Compound & System & Theory & Remark & Result \\
\hline
Mo(110) with 5.4×10¹⁴ cm⁻² Cl adsorbed on the terrace & etch step *MoO2Cl + *Cl → MoO2Cl2(g) (the Mo is an adatom, and takes Cl from the terrace), 1.12 nm² supercell & r2SCAN+rVV10 & - & Mo-Cl separation at the saddle point (bond formed in the reaction) 2.77 angstrom; Mo-Cl distance at the transition state, a bond that the reaction breaks, shorter of two 2.96 angstrom; Mo–Cl distance at the saddle point, longer of two bonds broken by the reaction 4.34 angstrom; lower limit of the imaginary vibrational frequency at the transition state 74 cm-1 \\
bare Ir(111) surface & reaction MoO2Cl2 → MoO2Cl* + Cl*, surface cell area 1.02 nm² & r2SCAN+rVV10 & - & Mo–Cl separation at the saddle point for the bond that breaks 3.60 angstrom; TS imaginary frequency (lower bound) 52 cm-1; ZPE contribution to the energy of the transition state measured from the separated reactants 0.00 eV \\
TiN(100) (clean surface) & reaction MoOCl4 → MoOCl3* + Cl*, surface cell area 1.16 nm² & r2SCAN+rVV10 & other bonds change too & Mo–Cl separation at the saddle point for the bond that breaks 3.35 angstrom; TS imaginary frequency (lower bound) 50 cm-1; ZPE contribution to the energy of the transition state measured from the separated reactants 0.02 eV \\